Calculated properties

[rev-vdW-DF2] cleavage of AlFI* into AlI* + F* on a D0₂₃ ZrAl3(110) slab terminated by Al: breaking Al-F bond distance at the TS = 3.45 Å, rigid-slab imaginary frequency at the first-order saddle point, given as a positive number = 59 cm-1, net QTAIM charge on the adsorbate in the transition state = -1.15 e, ΔZPE‡ (forward) = -0.02 eV
[ωB97M-V/C-PCM//B3LYP-D4] Si–Ge bond cleavage in SiH2(GeH3)-GeH3 (a cluster model of SiGe) by HF in aqueous solution, 1 extra explicit H2O, 1 M etchant, associative mechanism (remark: this method missed its lab check; ωB97M-V's barriers for Ge and SiGe are far above those from measured etch rates): free energy of activation ΔG_act (25 °C, max. rise from reactants or any prior minimum) = 161.7 kJ/mol, base-10 logarithm of the per-bond Eyring rate in s⁻¹ at 25 °C and an etchant concentration of 1 mol L⁻¹ = -15.5
[ωB97M-V/SMD//B3LYP-D4] attack of the F⁻ ion on Si(SiH3)3–Br (a cluster mimicking halogen-etched silicon) with Si–Br bond cleavage under aqueous conditions, no extra explicit H2O, [etchant] = 1 M, direct route, no adduct (remark: this method missed its lab check; rough, as its top isn't a saddle; with so few waters the barrier may be far off): free energy of activation ΔG_act (25 °C, max. rise from reactants or any prior minimum) = 19.2 kJ/mol, base-10 logarithm of the per-bond Eyring rate in s⁻¹ at 25 °C and an etchant concentration of 1 mol L⁻¹ = 9.4, log_10 of the per-bond second-order Eyring rate constant (M⁻¹ s⁻¹) at 25 °C in the dilute limit = 9.4
[r2SCAN+rVV10] wurtzite-phase Al0.86B0.14N(0001) layer between two rhodium (111) contacts held at the same potential, 8-cation-plane alloy film, zigzag-chain minority-cation order, Rh (fcc) strained to match, abrupt contacts, single-domain state, planes indexed from the contact P points away from (remark: not checked against measurements): out-of-plane polar cation–anion displacement in cation layer 7 = 0.54 Å, out-of-plane polar cation–anion displacement in cation layer 8 = 0.58 Å
[ωB97M-V/SMD//B3LYP-D4] aqueous cleavage of the Si-O bond of Si(OCH3)2(CH2OC(O)(CH2CH2CH3))-OCH3 by acid hydrolysis with H3O⁺, with 3 extra explicit water molecules and 1 M etchant, via an associative route (remark: this method missed its lab check; probably too high, as the hydronium must stay beside the bond): Gibbs free energy of the product complex relative to the separated reactants at 25 °C = 21.1 kJ/mol
[r2SCAN+rVV10] pristine molybdenum (110) substrate, surface Mo atom (bonded to 10 Mo, and to Si and I of the adsorbate; 0.1 Å above the adsorbate-free surface's top heavy atom; one of 3 alike) beside reacted SiI4 (split into Si (on Mo) and 4 × I (on Mo)), surface coverage 0.89 nm⁻² (remark: other products may be lower): smallest bonded Mo–Mo distance = 2.69 Å, largest bonded Mo–Mo distance = 3.25 Å, d(Mo–Si_ads) = 2.47 Å, d(Mo–I_ads) = 2.94 Å
[r2SCAN+rVV10] Si0.5Ge0.5(100)-(2×1), with one H on each dimer atom, surface Si atom (bonded to Si and 2 Ge, and to Si of the adsorbate; 0.1 Å below the adsorbate-free surface's top heavy atom) beside the adsorbed product of the step Si-H* + Si2Cl6 → Si-Si(SiCl3)Cl2* + HCl (SiCl3 = trichlorosilyl), coverage 0.82 per nm² (remark: one random arrangement of the alloy; the product may have lower forms): silicon–silicon bond length = 2.36 Å, shortest Si–Ge bond length = 2.40 Å, maximum bond distance r_max(Si–Ge) = 2.47 Å, Si–Si bond distance to the adsorbed species = 2.34 Å
[r2SCAN-D4/SMD//B3LYP-D4] Si–Sn oxidation reaction between HO2⁻ and the SiF3–SnH3 molecular cluster model of SiGeSn in aqueous solution, 3 further explicit waters, etchant at 1 mol/L, a third alternative to the lowest path found, multistep oxidation (remark: this method missed its lab check; rough, as a constrained structure stands in for a saddle): free energy of activation ΔG_act (25 °C, max. rise from reactants or any prior minimum) = 29.4 kJ/mol
[r2SCAN+rVV10] AlMe2(OiPr) adsorbed on amorphous Al2O3 with 7.2 F per nm², molecular adsorption, coverage 0.90 nm⁻² (remark: one small patch, and a learned potential made the glass; the surface is metastable, as it has a lower form; a bond of the surface opens): shortest Al(adsorbate)-F(surface) bond length = 1.85 Å, shortest O(adsorbate)-Al(surface) bond length = 1.82 Å, largest Al-O bond length change, adsorbed minus free molecule = 0.180 Å, largest C-O bond length change, adsorbed minus free molecule = 0.066 Å, largest C-C bond length change, adsorbed minus free molecule = -0.010 Å
[HSE06 on r2SCAN geometries] non-crystalline In-Zn oxide of metal composition In:Zn = 1:2, O atom (bonded to 1 In and 3 Zn; 3.64 Å from the defect) at an O vacancy (charge 0; the missing O was bonded to 4 Zn; nearest metals Zn at 1.4 Å, Zn at 1.6 Å, Zn at 1.7 Å, Zn at 2.3 Å and Zn at 3.1 Å) (remark: such values missed their lab check; a learned potential made the glass): ¹⁷O quadrupole coupling constant (C_Q) = -1.88 MHz
[r2SCAN ΔSCF on r2SCAN+rVV10 geometries] β-Si3N4 (0001) with surface densities of 6.0 nm⁻² for NH2 and 6.0 nm⁻² for NH, C atom (in C5H5Ni; bonded to H and 2 C; one of 3 alike) of the adsorbed product of the step N-H* + NiCp2 → N-Ni(C5H5)* + CpH, surface coverage 0.67 nm⁻² (remark: not checked against measurements; the product may have lower forms): C 1s chemical shift referenced to the carbon atom bonded to 4 H in the free CH4 molecule = -3.75 eV, C 1s initial-state shift vs. C bound to 4 H in CH4(g) = -0.98 eV, C 1s BE shift due to final-state effects, referenced to C with 4 bonded H neighbors in CH4 vapor = -2.77 eV
[rev-vdW-DF2] (CH3)2NNH2(ads) on CH3-precovered Ru(0001) with a CH3 areal density of 5.9 × 10^14 cm⁻², lateral cell area: 1.02 nm²: shortest adsorbate-to-substrate N–Ru bond distance = 2.25 Å, max. C-N bond length (adsorbate) = 1.46 Å, N-N bond length of the adsorbed species = 1.45 Å
[rev-vdW-DF2 on r2SCAN+rVV10 geometries] a-GeSe, reaction Ge-Ge + HF → Ge-F + H-Ge of one molecule with one Ge-Ge bond, one typical site, d(Ge–Ge) = 2.53 Å, attacked Ge bound to 2 Se + 2 Ge, leaving Ge to 2 Se + 2 Ge, ∠(attacked–leaving–neighbor) = 95°, 108°, 139° (remark: not checked against measurements; a learned potential made the glass): pre-reaction complex (PRC) formation energy from the free gas molecule and the empty glass host = -0.20 eV
[r2SCAN+rVV10//rev-vdW-DF2] H loss from CHC* to give C2* and H* on the Si-terminated (10-12) facet of NbSi2 already carrying 11.7 Si adatoms per nm², lateral cell area: 1.53 nm² (remark: the same calculation in rev-vdW-DF2 missed its lab check on clean surfaces' barriers; the layer has a lower arrangement that the search missed; the barrier may be too high, as the path starts above the reactants' lowest state; the surface itself rearranges; a lower path, on which other bonds change too, may exist): ΔE_TS relative to the clean surface (gas-phase reference for both) = 1.08 eV
[HSE06-D3(BJ)//r2SCAN+rVV10 with a ωB97M-V cluster correction] (101) face of α-cristobalite (SiO2) bearing 4.9 single silanols (≡Si–OH) per square nanometre, reaction O-InEt2* + H2O → O-InEt(OH)* + C2H6 (co-reactant's ligand exchange; following O-H* + InEt3 → O-InEt2* + C2H6; the grafted In is bonded to one O and one OH of the surface), lateral cell size 1.63 nm² (remark: not checked against measurements; includes a rearrangement of the surface): E(pre-reaction complex) − E(surface) − E(gas-phase reactant) = -0.75 eV
[r²SCAN] BP (space group F-43m, no. 216), (100) face, relaxed 1×1 slab, t = 18.1 Å, layer spacing d = 1.13 Å at the cut, as-cleaved P/B surfaces, B at 2.09 Å inward of the outermost atom on the B surface (remark: may depend on the slab's thickness): vertical shift from the bulk lattice site (positive towards the vacuum) = -0.02 Å, magnitude of the lateral shift from the unrelaxed bulk position = 0.07 Å, partial charge from Bader analysis = 0.44 e, minimum B-B distance = 1.74 Å
[r²SCAN] a-In–Ga–Zn–O with cation ratio In:Ga:Zn = 2:3:1, H atom (neighbours In at 1.81 Å (which has 5 O), In at 2.23 Å (5 O); nearest O at 2.49 and 2.60 Å) at an O vacancy with one H 2.1 Å away (charge -1; as H on metal; the missing O was bonded to 1 In and 2 Ga; the metals nearest to the vacant site are Ga at 1.6 Å, Ga at 1.6 Å, In at 2.3 Å, Ga at 3.5 Å and Ga at 3.8 Å) (remark: such values missed their lab check, which had only other elements; a learned potential made the glass; metals trap two of the electrons, and in HSE06 such forms are almost never as stable as charge +1): ²H quadrupole coupling constant C_Q = 0.041 MHz, quadrupolar asymmetry parameter η_Q = 0.42
[HSE] rutile GeO2, technetium-on-germanium substitution, charge -1, spin 1, about D2h symmetry, nucleus: Ge with 6 O at 1.84 to 1.92 Å, 3.46 Å from the atom with the most spin, mean of 4 alike (remark: the isotropic part lacks core polarization): ⁷³Ge Fermi contact hyperfine interaction = -5.07 MHz, anisotropic ⁷³Ge hyperfine coupling constant b (A∥ = a + 2b) = -0.19 MHz
[r²SCAN] monoclinic HfO2 (space group P21/c, no. 14), tungsten–vacancy defect pair (W_Hf–V_O), on O bonded to 4 Hf at 2.20 Å on average, magnetization 1 μB per cell at charge +1 and 2 μB per cell at charge 0 (remark: the host also self-traps holes; from an extrapolated curve; such barriers missed their lab check, and real ones can be far lower): classical hole-capture energy barrier from the crossing of the configuration-coordinate curves, initial charge 0 = 1.70 eV
[harmonic transition-state theory on r2SCAN+rVV10//rev-vdW-DF2] Al(C2H5)3Cl(ads) → Al(C2H5)3(ads) + Cl(ads) on Al-terminated Ni2Al3(10-11) (remark: the same calculation in rev-vdW-DF2 missed its lab check on barriers; no saddle, and the path may rise further; a reactant or product has no intact minimum): log10 k_f(200 °C) in s⁻¹ = 7.2, log10 k_f(300 °C) in s⁻¹ = 8.4, log10 k_f(400 °C) in s⁻¹ = 9.3
[HSE06 ΔSCF on r2SCAN+rVV10 geometries] Si(100)-(2×1), with one OH and one H on each dimer, and every OH on the same side of the row, O atom (in C3HCoNO4; bonded to N, and to Si of the surface) of reacted Co(CO)3(NO) (turned into C3HCoNO4 (with H from the slab, on Si)), coverage 0.85 per nm² (remark: not checked against measurements; the surface is metastable, as it has a lower form; other products may be lower; less sure, as electrons probably drifted into a level that the hole pulls down): O 1s binding energy shift relative to O bonded to N in gas-phase Co(CO)3(NO) = -3.39 eV
[r2SCAN with HSE06 band edges] ordered In0.25Al0.75P (space group P-43m, no. 215), interstitial silicon atom, atomically ordered alloy (remark: a lower state may be missing; the guest may have taken a host atom's site; an unsure finite-size correction; the host's gap may be too narrow): (4+/2+) level relative to the valence band maximum = 0.69 eV, (4+/2+) level's depth below the conduction band minimum = 1.72 eV
[RPBE on rescaled rev-vdW-DF2 geometries] one Pd atom filling a single Si vacancy 5.4 Å beneath the Sc-terminated (010) facet of ScSi, lattice parameters c < a < b (remark: the same calculation in rev-vdW-DF2 missed its lab check on pure metals; run without spin, though it may be magnetic): formation energy of substitutional Pd on the Si site (referenced to the elemental solids) = 0.37 eV
[LAK on r2SCAN geometries] non-crystalline In-Zn oxide of metal composition In:Zn = 1:3, In atom (bonded to 6 O at 2.13 to 2.44 Å), quenched structure 6, no defects (remark: such values missed their lab check, which had only other elements; a learned potential made the glass): nuclear quadrupole interaction constant C_Q(¹¹⁵In) = 272 MHz